First-principles data

Compound, Space group, Theory, Result
Sr2AuSn3, "Fmmm, No. 69", DFT-r2SCAN, mean Bader basin volume (Sr) 21.5 Å³; mean Bader basin volume (Au) 34.0 Å³; mean Bader basin volume (Sn) 35.8 Å³
Ba2MgAl3Ge4, "P-4m2, No. 115", DFT-r2SCAN, shear modulus 28.5 GPa; Young's modulus 72.9 GPa; Poisson ratio 0.28; density 4.76 g/cm³; hydrostatic bulk modulus 55.2 GPa; universal anisotropy index 1.4
RbNa2AlH6, "R3, No. 146", r²SCAN shifted to the HSE06 gap, refractive index at long wavelengths 1.69; electronic permittivity 2.86; refractive index at 589 nm 1.73; birefringence at long wavelengths 0.019; birefringence at 589 nm 0.020; Abbe number 23
CaMg7Si8O24, "P1, No. 1", r²SCAN shifted to the HSE06 gap, onset of direct absorption at 1 per μm 7.02 eV; calculated onset above band gap 0.30 eV; onset of direct absorption at 10 per μm 8.18 eV; direct absorption at 589 nm 0.00 per μm; efficiency of an ideal solar cell 0.5 μm thick by direct absorption 0.0 %
Ca2AlRhO5, Cmc21, DFT-r2SCAN, field gradient Vzz (Al) 1.69 ×10²¹ V/m²; field gradient's asymmetry (Al) 0.75; quadrupole coupling size (Al) 5.97 MHz; highest NQR line (Al) 1.65 MHz; field gradient Vzz (Rh) -2.48 ×10²¹ V/m²; field gradient's asymmetry (Rh) 0.14
Hf4GeAs3, "P-3m1, No. 164", DFT-r2SCAN, interband ε2 (0.5 eV) 31; interband ε2 (0.75 eV) 27; interband ε2 (1 eV) 26; interband ε2 (1.25 eV) 31; interband ε2 (1.5 eV) 23; interband ε2 (2 eV) 16
K3La3ZrO8, "R-3m, No. 166", DFT-r2SCAN, hole mass (in the ab plane) 1.4 m_e; hole mass (along c) 8.1 m_e
Ta4Nb2Ge3C3, C2/c, DFT-r2SCAN, states at the Fermi level per eV per atom of its element (Ta 5d) 0.40; states at the Fermi level per eV per atom of its element (Nb 4d) 0.50; states at the Fermi level per eV per atom of its element (Ge 4s) 0.026; states at the Fermi level per eV per atom of its element (Ge 4p) 0.24; states at the Fermi level per eV per atom of its element (C 2p) 0.090
RbNa2InBr6, "R3, No. 146", r²SCAN+rVV10, "band centre from the valence band top (filled shells, Br 4p) -0.95 eV"
Zn2Ga, "Cmcm, No. 63", DFT-r2SCAN, resistivity times mean free path along worst axis 11.5 ×10⁻¹⁶ Ω m²
La2CuZn4Ge3, "P-4m2, No. 115", DFT-r2SCAN, "electrons per atom (filled shells, Zn 3d) 9.9; band centre from the Fermi level (filled shells, Zn 3d) -7.85 eV; electrons per atom (filled shells, Ge 4s) 1.5; band centre from the Fermi level (filled shells, Ge 4s) -9.10 eV; electrons per atom (filled shells, Ge 4p) 3.6; band centre from the Fermi level (filled shells, Ge 4p) -3.18 eV"
C15H7NO3, "P21, No. 4", r²SCAN+rVV10, electron mass (at 2° from a) 1.7 m_e; electron mass (along b) 2.7 m_e; electron mass (at 2° from the normal to the ab plane) 9.2 m_e
Cu6AlSn, "Pmm2, No. 25", DFT-r2SCAN, width of hyperbolic range 0.00 eV; mean interband ε2 from 800 to 2500 nm 15
MgAg3Sn, "Cmcm, No. 63", DFT-r2SCAN, states at the Fermi level per eV per atom of its element (Ag 4d) 0.042; states at the Fermi level per eV per atom of its element (Sn 5s) 0.059; states at the Fermi level per eV per atom of its element (Sn 5p) 0.60
AcAsO, "Cmcm, No. 63", DFT-r2SCAN, formation energy -2.52 eV/atom
Ti2MnCoRh2Ga2, P-4m2, DFT-r2SCAN, field gradient Vzz (Ti) -0.52 ×10²¹ V/m²; field gradient's asymmetry (Ti) 0.77; quadrupole coupling size (Ti) 3.12 MHz; highest NQR line (Ti) 0.626 MHz; field gradient Vzz (Mn) 0.23 ×10²¹ V/m²; field gradient's asymmetry (Mn) 0.00